Simulation summary

Crystal  Case  Method  Remark  Result
H loss from cyclic CH2CH2CH2CHCH* to cyclic CH2CH2CHCHCH* and adsorbed H on Al-terminated Al3Ti(110)  -  harmonic transition-state theory on rev-vdW-DF2  this method missed its lab check on barriers; a lower minimum than the products' lies just after the saddle  log10(k_rev/s⁻¹) at 300 °C, per site at unit coverages 5.9
Mo(CO)6* + O* → Mo(CO)5* + CO2* step on the (111) surface of Mo  -  harmonic transition-state theory on r2SCAN+rVV10//rev-vdW-DF2  the same calculation in rev-vdW-DF2 missed its lab check on barriers  log10(k_rev/s⁻¹) at 300 °C, per site at unit coverages -3.1
BH2OH* → BHOH* + H* on Ru(0001)  -  harmonic transition-state theory on rev-vdW-DF2  this method missed its lab check on barriers; a bond is so stretched that an adsorbate may be little more than its pieces  log10(k_rev/s⁻¹) at 300 °C, per site at unit coverages 9.5
the reaction AlH(CH3)2I* → AlH(CH3)2* + I* on Al-terminated γ-TiAl(110)  -  harmonic transition-state theory on RPBE//rev-vdW-DF2  only an estimate, as no saddle converged  log10(k_rev/s⁻¹) at 300 °C, per site at unit coverages 7.8
SiI3OCH3* → CH3O* + SiI3* on Si-terminated NbSi2(10-12)  -  harmonic transition-state theory on RPBE//rev-vdW-DF2  the path may rise further; a lower path, on which other bonds change too, may exist; only an estimate, as no saddle converged; further bonds break past the saddle  log10(k_rev/s⁻¹) at 300 °C, per site at unit coverages -0.1; log10 of the reactive sticking probability at 300 °C -13.6
reaction AlH3I* + Cu* → AlH2I* + CuH* on Al-terminated θ-CuAl2(001)  -  harmonic transition-state theory on RPBE//rev-vdW-DF2  -  log10(k_rev/s⁻¹) at 300 °C, per site at unit coverages 11.0
surface dissociation step Si2H6(ad) → 2 SiH3(ad) on CoSi2(110), Co/Si termination  -  harmonic transition-state theory on RPBE//rev-vdW-DF2  it probably has a faster way to split; no saddle was found on the path; a reactant or product has no intact minimum  log10(k_rev/s⁻¹) at 300 °C, per site at unit coverages 3.5
the reaction CCN* → C2* + N* on Al/Co-terminated CoAl(110)  -  harmonic transition-state theory on r2SCAN+rVV10//rev-vdW-DF2  the same calculation in rev-vdW-DF2 missed its lab check on barriers; the program warned about an electronic state; the slab's lower magnetic state isn't used  log10(k_rev/s⁻¹) at 300 °C, per site at unit coverages -4.0
reaction Al(C2H5)2* + RuCl4* → Al(C2H5)2Cl* + RuCl3* on the Al-terminated RuAl(100) surface  -  harmonic transition-state theory on r2SCAN+rVV10//rev-vdW-DF2  the same calculation in rev-vdW-DF2 missed its lab check on barriers; a bond is so stretched that an adsorbate may be little more than its pieces  log10(k_rev/s⁻¹) at 300 °C, per site at unit coverages 3.9
formation of Al(CH3CH(CH2)CH3)(Me-amd)* and CH3CH(CH2)CH3* from the surface-bound amidinate complex Al(CH3CH(CH2)CH3)2(Me-amd) on the Al/Sc-terminated (111) facet of Al3Sc  Me-amd: N,N'-dimethylacetamidinate  harmonic transition-state theory on RPBE//rev-vdW-DF2  -  log10(k_rev/s⁻¹) at 300 °C, per site at unit coverages -2.3; log10 of the reactive sticking probability at 300 °C -22.2
the reaction NH* → H* + N* on Sc/Si-terminated ScSi(010) (axes c < a < b)  -  harmonic transition-state theory on RPBE//rev-vdW-DF2  -  log10(k_rev/s⁻¹) at 300 °C, per site at unit coverages 2.2
bond scission in adsorbed AlH2(N(CH3)3) yielding the adsorbates AlH2 and N(CH3)3 on the Ir(111) facet  -  harmonic transition-state theory on rev-vdW-DF2  this method missed its lab check on barriers; a bond is so stretched that an adsorbate may be little more than its pieces  log10(k_rev/s⁻¹) at 300 °C, per site at unit coverages 4.5